Calculated properties

r²SCAN+rVV10 with HSE06 band edges gives MgAl2Se4 (0001) on RbLaO2 (10-11), fit 2 a hole barrier from MgAl2Se4 into RbLaO2 of -0.483 eV and an electron barrier from RbLaO2 into MgAl2Se4 of -3.27 eV.
r²SCAN+rVV10 with HSE06 band edges gives a film of Al (111) on InF3 (0001) (remark: this method failed a lab check: a barrier's change between two metals on one substrate) an n-type Schottky barrier of 0.204 eV and a p-type Schottky barrier of 6.23 eV.
r²SCAN+rVV10 predicts that NbSi2 (0001) on CoSi2 (111) has a work of separation of 3.06 J m-2, a minimum distance across the interface d_min of 2.27 Å and a Φ(NbSi2) − Φ(CoSi2) of -0.991 eV.
HSE06 with r²SCAN's spin-orbit shift gives monolayer MoSSe stacked on monolayer phosphorene a calculated band gap of phosphorene of 1.55 eV and a calculated band gap of MoSSe of 1.94 eV.
r²SCAN+rVV10 with HSE06 band edges predicts that trigonal Si3N4 (10-10) on cubic La2O3 (110) has a hole barrier from Si3N4 into La2O3 of 1.38 eV and an electron barrier from La2O3 into Si3N4 of 2.61 eV.
r²SCAN+rVV10 gives Pnnm Zr2Se(100) on Fm-3m Al(111) a work of separation of 1.55 J m-2, a minimum distance across the interface d_min of 2.51 Å and a Φ(Zr2Se) − Φ(Al) of -0.204 eV.
HSE06 with r²SCAN's spin-orbit shift predicts that monolayer YOI stacked on monolayer SnSe2 has a calculated band gap of SnSe2 of 1.45 eV and a calculated band gap of YOI of 4.44 eV.
r²SCAN+rVV10 predicts that NdTe (100) on TiC (100), fit 2 has a work of separation of 1.38 J m-2, a minimum distance across the interface d_min of 2.53 Å and a Φ(NdTe) − Φ(TiC) of -1.59 eV.